Calculated properties

Ge3Si11 (space group I-4m2, no. 119) | GW (G0W0 from r²SCAN) | calculated electronic band gap 1.1 eV
SnCuZr (space group P-6m2, no. 187) | GGA-PBEsol | incompressibility 121 GPa
AlK2F6 (space group P-3m1, no. 164) | SevenNet-l3i5 (machine-learned potential) | incompressibility 27 GPa
TaTi3CN (space group Imm2) | PBEsol+DMFT | largest local d moment surviving at long times in the paramagnet 0.084 Bohr magnetons | maximum instantaneous local moment of a d shell 1.569 Bohr magnetons | mass enhancement factor 1.149
Ga6RuFe (space group Pmn2_1, no. 31) | r²SCAN+rVV10 | mean atomic volume 16 Å³/atom
Au9VNb2 (space group P-3m1, no. 164) | PET-OMat-S (machine-learned potential) | ΔE_f 0.1 eV/atom
RuIr3 (space group I4/mmm) | GGA-PBEsol | calculated electronic band gap 0.0 eV
WTiSe2Te2 (space group P3m1, no. 156) | rVV10 | electronic density of states near the Fermi level (within about 0.2 eV) 0.353 states/eV per atom
Ag2ScInS4 (space group I-4), +2.4% shear strain between [001] and [100] | r²SCAN | average nearest-neighbor distance 2.481 angstrom | shortest In–neighbor distance in the first coordination shell 2.470 angstrom | d_max from In to its first coordination shell 2.475 angstrom
Sc2SSe2 (space group Immm, no. 71) | GGA-PBEsol | mean atomic volume 22 Å³/atom
InGaSTe (space group Pm) | GGA-PBEsol | ΔE_f -0.4 eV/atom
Mn5Si (space group Cmmm, no. 65), pressurized to 4 GPa | PET-OMat-S (machine-learned potential) | lowest optical phonon frequency at Γ (imaginary shown as negative) 156.9 cm⁻¹
MnSiO3 (space group R-3, no. 148) | HSE | a-axis length 4.780 angstrom | cell length c 14.33 angstrom | volumetric mass density 4.604 g/cm^3 | average nearest-neighbor distance 1.830 angstrom | shortest O–neighbor distance in the first coordination shell 1.772 angstrom | d_max from O to its first coordination shell 2.061 angstrom [experimental value: MnSiO3 (rhodonite, triclinic, P-1): density = 3.72 g/cm³]
PtTa (space group P4/nmm, no. 129) | r²SCAN | a-axis length 3.345 angstrom | cell length c 5.970 angstrom | volumetric mass density 18.69 g/cm^3 | average nearest-neighbor distance 2.691 angstrom | shortest Ta–neighbor distance in the first coordination shell 2.691 angstrom | d_max from Ta to its first coordination shell 3.345 angstrom
Sc6SbAs3Se2 (space group C2, no. 5) | r²SCAN | electronic density of states near the Fermi level (within about 0.4 eV) 0.359 states/eV per atom
AuAgSr2O4 (space group C2/m, no. 12) | r²SCAN | mean atomic volume 16 Å³/atom